freestanding (001)-oriented monoclinic Hf0.5Zr0.5O2 (P21/c) thin film with a thickness of 6 cation layers, Hf–Zr plane-alternated film, 2×1 periodicity, bare, 2 La_Hf and 1 V_O per cell of area 53 Å², dopants in the second cation layer on the lower-vacuum-level side of the undoped film | r2SCAN+rVV10 (remark: this method missed its lab check; the doped film is only metastable) | dopant segregation energy (mid-film reference, negative when segregation is favored) 0.002 eV per La